Computed values

formula, space group, system, functional, remark, result
zinc blende GaN with Mg on 16.7% of the cation sites and Si on 16.7% of the cation sites, -, "stress-free, one quasi-random Ga32Mg8Si8N48 cell", r²SCAN+rVV10, -, effective CN of N 3.7; mean bond length at N sites 1.906 angstrom
amorphous oxide of Ga and Zn in the atomic ratio 1:1, -, "O atom (bonded to 2 Ga and 1 Zn; 2.93 Å from the defect) at an O vacancy (charge 0; the missing O was bonded to 2 Ga and 2 Zn; nearest metals Ga at 1.4 Å, Ga at 1.6 Å, Zn at 2.3 Å, Zn at 2.8 Å and Zn at 2.9 Å)", HSE06 on r²SCAN geometries, such values missed their lab check; a learned potential made the glass, ¹⁷O quadrupole coupling constant (C_Q) 5.86 MHz
amorphous oxide of In and Ga in the atomic ratio 2:1, -, "O atom (bonded to 3 In and 1 Ga at 1.82 to 2.39 Å), defect-free, melt-quenched sample 2", LAK on r²SCAN geometries, such values missed their lab check; a learned potential made the glass, ¹⁷O quadrupole coupling constant (C_Q) -2.17 MHz
bare Ir(111) slab, -, "C atom (in C3H9Si; bonded to 3 H and Si; one of 3 alike) of reacted SiHMe3 (split into C3H9Si (on Ir) and H (on Ir)), surface coverage 0.98 nm⁻²", r²SCAN+rVV10, other products may be lower, shortest C–H bond length 1.09 angstrom; d_max(C–H) 1.10 angstrom; C–Si bond length 1.88 angstrom; vertical distance above the highest heavy atom of the adsorbate-free surface 3.3 angstrom
α-quartz SiO2, P3221, Li on Si's site, DFT (r2SCAN), this charge state isn't settled, "Li site-projected magnetic moment inside the PAW augmentation sphere, defect charge +2 0.00 μ_B; Li site-projected magnetic moment inside the PAW augmentation sphere, defect charge 0 -0.01 μ_B"
reaction Ti(Cp)* + H* → Ti* + CpH* on Al-terminated γ-TiAl(110), -, -, RPBE//rev-vdW-DF2, this method puts whole depositions too far uphill, reaction energy at infinite separation of the adsorbed species 2.68 eV
"initially bare AlN(10-10), after adsorbing 6.5 HBr per nm²", -, 0.93 nm² cell, RPBE//r²SCAN+rVV10, -, "E_vac(modified) − E_vac(unmodified), each relative to the potential deep in the slab 2.04 eV"
"Li and Ti co-doped wurtzite GaN (2.08% and 4.17% of cation sites, respectively)", -, "fully relaxed, single Ga45Ti2LiN48 SQS", r²SCAN+rVV10, this method missed its lab check, "high-frequency relative permittivity ε∞ perpendicular to c 5.53; ε∞,∥ 5.72"
gas-phase transition state leading from Si(CH3)3(OCH3) + SiH(NH2)3 to SiH(CH3)3 + Si(NH2)3(OCH3), -, singlet path; second reactant: a molecular model of a hydride on nitride; surface modeled: silicon nitride, ωB97X-D3(BJ), -, r_Si–O (breaking bond) 1.96 angstrom; Mayer bond order of the scissile silicon–oxygen bond 0.49; r_Si–H (breaking bond) 1.78 angstrom; Mayer bond order of the scissile silicon–hydrogen bond 0.29; interatomic distance R(Si-H) of the incipient bond 1.61 angstrom; MBO(Si···H) for the bond being formed 0.59
two-atom system of uncharged Na and Lu in free space, -, lowest electronic state identified, scalar-relativistic r²SCAN, -, ε_HOMO(R = 0.25 Å) -3.87 eV; ε_HOMO(R = 0.3 Å) -4.86 eV; ε_HOMO(R = 0.35 Å) -5.92 eV; ε_HOMO(R = 0.4 Å) -4.99 eV; ε_HOMO(R = 0.45 Å) -4.23 eV; ε_HOMO(R = 0.5 Å) -3.55 eV
ZnInGaO4, "R3m, #160", Co atom occupying a Zn lattice site, DD-RSH-CAM, this method missed its lab check, lowest charge state that is stable 0.00 e
a-In2O3, -, "reaction In-O + HF → In-F + H-O of one molecule with one In-O bond, at one 2.08 Å bond picked for a low transition state, with the attacked In bonded to 5 O, and the leaving O to 3 In at angles of 118° and 119° to the bond, before the molecule comes", r²SCAN+rVV10, a learned potential made the glass, QTAIM charge of the attacked In center 1.93 e; atoms-in-molecules (AIM) net charge of the leaving oxygen -1.27 e